Calculated properties

Task: estimate the HSE06 ΔSCF on r²SCAN geometries result for the O atom (of those within 4 Å) whose 1s level changes most at interstitial H (charge -1) in amorphous In-Ga-Zn-O (In:Ga:Zn = 5:1:6) (remark: not checked against measurements; a learned potential made the glass; without the cell's charged background, about 0.2 eV higher per unit of positive charge; some sites include a lasting rearrangement of the glass; most sites probably have a lower form).
Answer: core-level O 1s binding-energy shift (relative to its element's mean in the defect-free film, mean over 28 sites) -0.08 eV, core-level O 1s binding-energy shift (relative to its element's mean in the defect-free film, lowest of 28 sites) -0.95 eV, core-level O 1s binding-energy shift (relative to its element's mean in the defect-free film, highest of 28 sites) 0.84 eV and core-level O 1s binding-energy shift (relative to its element's mean in the defect-free film, mean over the 5 sites where it's bonded to 1 In and 3 Zn) -0.01 eV

Q: What does PBEsol ΔSCF on HSE06 geometries give for an O atom (bonded to 1 H at 0.96 Å, 1 Si at 1.80 Å and 1 Zr at 2.25 Å; bonded to the added H; 0.8 Å into the amorphous SiO2 from the interface) at interstitial H (charge +1; 1.0 Å into the amorphous SiO2 from the interface) in a stack of orthorhombic Hf0.5Zr0.5O2(100) on amorphous SiO2 (remark: atoms' shifts narrowly missed their lab check; one small model of the interface; the alloy is an ordered stand-in)?
A: The core-level O 1s binding-energy shift (relative to the same atom without the defect) is 1.68 eV, the initial-state part of the O 1s shift (relative to the same atom without the defect) is 0.88 eV and the final-state (screening) part of the O 1s shift (relative to the same atom without the defect) is 0.80 eV.

Task: estimate the r²SCAN ΔSCF on r²SCAN+rVV10 geometries result for an O atom (in C3H9O4Si; bonded to H and O; donating an H bond to O) of the adsorbed product of the step O-SiHMe(OEt)* + O3 → O-SiMe(OEt)(OOOH)* (earlier: SiHMe(OEt)2 binds at O-H and loses OEt as EtOH) on α-cristobalite SiO2(101) with 4.9 single silanols per nm² (coverage 0.61 per nm²) (remark: not checked against measurements; the product may have lower forms; less sure, as electrons probably drifted into a level that the hole pulls down).
Answer: core-level O 1s binding-energy shift (relative to O bonded to O in gaseous O3) -2.06 eV and final-state (screening) part of the O 1s shift (relative to O bonded to O in gaseous O3) -1.16 eV

Task: estimate the PBEsol ΔSCF on HSE06 geometries result for an O atom (bonded to 2 Si at 1.57 to 1.78 Å with an angle of 152°; 2.3 Å from the defect's centre; 5.6 Å into the amorphous SiO2 from the interface) at interstitial H (charge -1; 4.5 Å into the amorphous SiO2 from the interface) in a stack of amorphous SiO2 with an amorphous Al2O3 overlayer (remark: atoms' shifts narrowly missed their lab check; one small model of the interface).
Answer: core-level O 1s binding-energy shift (relative to the same atom without the defect) -2.57 eV, initial-state part of the O 1s shift (relative to the same atom without the defect) -2.32 eV and final-state (screening) part of the O 1s shift (relative to the same atom without the defect) -0.25 eV

Task: estimate the PBEsol ΔSCF on r²SCAN+rVV10 geometries result for an O atom (bonded to C and Si; one of 3 alike) of intact adsorbed Si(OEt)4 on pristine p(2×2)-reconstructed Ge(100) with buckled dimers (coverage 0.78 per nm²) (remark: not checked against measurements).
Answer: core-level O 1s binding-energy shift (relative to O bonded to C and Si in gaseous Si(OEt)4) 0.00 eV

Q: What does r²SCAN ΔSCF on HSE06 geometries give for an O atom (bonded to 3 Al at 1.82 to 2.11 Å; 4.7 Å from the defect's centre; 6.7 Å into the amorphous Al2O3 from the interface) at an O vacancy (charge +2; 3.8 Å into the amorphous Al2O3 from the interface) in a stack of Al2O3 on (001)-oriented Si (remark: atoms' shifts narrowly missed their lab check; one small model of the interface; includes a wider rearrangement of the stack; an unsure alignment; a final state kept from drawing electrons into an empty level)?
A: The core-level O 1s binding-energy shift (relative to the mean line inside the amorphous Al2O3 without the defect) is 0.98 eV.

Q: What does HSE06 ΔSCF on r²SCAN geometries give for an O atom (neighbours Ga at 1.81 Å (which has 4 O), Zn at 1.88 Å (4 O), Zn at 2.05 Å (4 O); 2.63 Å from the defect) at an O vacancy (charge +2; the missing O was bonded to 2 In and 1 Ga; nearest metals In at 2.3 Å, Ga at 2.7 Å, In at 2.8 Å, Ga at 3.1 Å and Ga at 3.3 Å) in amorphous In-Ga-Zn-O (In:Ga:Zn = 1:4:1) (remark: not checked against measurements; a learned potential made the glass; without the cell's charged background, about 0.2 eV higher per unit of positive charge)?
A: The core-level O 1s binding-energy shift (relative to its element's mean in the defect-free film) is -0.47 eV.

Task: estimate the HSE06 ΔSCF on r²SCAN+rVV10 geometries result for a surface O atom (bonded to 2 H and 2 La; donating an H bond to O; 0.2 Å below the adsorbate-free surface's top heavy atom) beside reacted Cl2 (split into 2 × Cl (on La)) on hydroxylated hexagonal La2O3(0001), with 10.0 OH per nm² (coverage 0.83 per nm²) (remark: its lab check passed, but had no case like this; one of several forms of this termination; the surface is metastable, as it has a lower form; the substrate's O line converged slowly; other products may be lower; a little less sure, as it converged slowly).
Answer: core-level O 1s binding-energy shift (relative to the substrate's own line) 4.97 eV

Q: What does HSE06 ΔSCF give for an O atom (bonded to 3 Hf at 2.05 to 2.14 Å; 5.1 Å from the defect's centre; 5.8 Å into the amorphous HfO2 from the other interface) at an O vacancy (charge 0; 5.1 Å into the amorphous HfO2 from the interface) in a stack of amorphous HfO2 on amorphous Al2O3 (remark: atoms' shifts narrowly missed their lab check; one small model of the interface)?
A: The core-level O 1s binding-energy shift (relative to the mean line inside the amorphous HfO2 without the defect) is -0.40 eV.

Q: What does r²SCAN ΔSCF give for an O atom (bonded to 3 Zr at 2.14 to 2.18 Å; 2.4 Å from the defect's centre; 3.9 Å into the amorphous ZrO2 from the electrode's outer plane) at an O vacancy (1.9 Å into the amorphous ZrO2 from the electrode's outer plane) in a stack of amorphous ZrO2 between TiN(001) electrodes with 5.2 more O per nm² (remark: atoms' shifts narrowly missed their lab check; one small model of the interface; a lower structure may be missing)?
A: The core-level O 1s binding-energy shift (relative to the same atom without the defect) is 0.16 eV.

Task: estimate the LAK ΔSCF on r²SCAN geometries result for an O atom (neighbours Zn at 1.89 Å (which has 4 O), Zn at 1.96 Å (5 O), Zn at 2.09 Å (5 O), In at 2.12 Å (4 O); 2.89 Å from the defect) at interstitial H (charge -1; as H on metal; nearest metals In at 1.8 Å, Zn at 2.4 Å, Zn at 2.5 Å, In at 2.8 Å and Zn at 3.0 Å) in amorphous In-Ga-Zn-O (In:Ga:Zn = 2:1:3) (remark: not checked against measurements; a learned potential made the glass; usually not the lowest form at this charge; without the cell's charged background, about 0.2 eV higher per unit of positive charge).
Answer: core-level O 1s binding-energy shift (relative to its element's mean in the defect-free film) 0.04 eV

Task: estimate the r²SCAN ΔSCF on HSE06 geometries result for an O atom (bonded to 2 Si at 1.65 to 1.66 Å and 1 Zr at 2.37 Å; 3.6 Å from the defect's centre; 0.7 Å into the amorphous SiO2 from the interface) at interstitial H (charge +1; 0.9 Å into the amorphous ZrO2 from the interface) in a stack of amorphous SiO2 with an amorphous ZrO2 overlayer (remark: atoms' shifts narrowly missed their lab check; one small model of the interface; includes a wider rearrangement of the stack; includes this model's interface dipole).
Answer: core-level O 1s binding-energy shift (relative to the mean line inside the amorphous ZrO2 without the defect) 2.42 eV

Q: What does PBEsol ΔSCF on r²SCAN+rVV10 geometries give for an O atom (bonded to H and Si, and to Ru of the surface; donating an H bond to O) of intact adsorbed SiMe3(OH) on O(2×2)/Ru(0001) surface with hcp-site O at 1/4 ML coverage (coverage 0.99 per nm²) (remark: not checked against measurements)?
A: The core-level O 1s binding-energy shift (relative to O bonded to H and Si in gaseous SiMe3(OH), after adding the adsorbate-free surface's work function) is -0.52 eV.

Q: What does r²SCAN ΔSCF on r²SCAN+rVV10 geometries give for an O atom (in C8H20N2OTa; bonded to H and Ta, and to Ga of the surface) of the adsorbed product of the step O-Ta(NtBu)(NEt2)2* + H2O → O-Ta(NtBu)(NEt2)(OH)* + HNEt2 (earlier: Ta(NtBu)(NEt2)3 binds at O-H and loses NEt2 as HNEt2) on a-InGaZnO4 (6.9 OH/nm²) (coverage 0.86 per nm²) (remark: not checked against measurements; one small patch, and a learned potential made the glass; the surface is metastable, as it has a lower form; the product may have lower forms)?
A: The core-level O 1s binding-energy shift (relative to O bonded to 2 H in gaseous H2O) is -3.01 eV, the initial-state part of the O 1s shift (relative to O bonded to 2 H in gaseous H2O) is 0.10 eV and the final-state (screening) part of the O 1s shift (relative to O bonded to 2 H in gaseous H2O) is -3.11 eV.

Task: estimate the PBEsol ΔSCF on HSE06 geometries result for an O atom (bonded to 1 H at 0.98 Å and 2 Al at 1.80 to 1.86 Å; bonded to the added H; 3.1 Å into the amorphous Al2O3 from the interface) at an O vacancy with added H (charge +3; 3.7 Å into the amorphous Al2O3 from the interface) in a stack of amorphous InGaZn4O7 with an amorphous Al2O3 overlayer (remark: atoms' shifts narrowly missed their lab check; one small model of the interface; includes a wider rearrangement of the stack; atoms move off their sites; the passivant doesn't stay bonded at the defect; a lower structure may be missing).
Answer: core-level O 1s binding-energy shift (relative to the same atom without the defect) 2.62 eV, initial-state part of the O 1s shift (relative to the same atom without the defect) 2.07 eV and final-state (screening) part of the O 1s shift (relative to the same atom without the defect) 0.55 eV

Task: estimate the r²SCAN ΔSCF on r²SCAN+rVV10 geometries result for an O atom (bonded to Mo, and to Si of the surface) of intact adsorbed MoO2Cl2 on p(2×2) asymmetric-dimer phase of clean Si0.5Ge0.5(100) (coverage 0.82 per nm²) (remark: not checked against measurements; one random arrangement of the alloy; at best metastable, as a reacted form is lower; less sure, as electrons probably drifted into a level that the hole pulls down).
Answer: core-level O 1s binding-energy shift (relative to O bonded to Mo in gaseous MoO2Cl2) -2.35 eV and final-state (screening) part of the O 1s shift (relative to O bonded to Mo in gaseous MoO2Cl2) -2.46 eV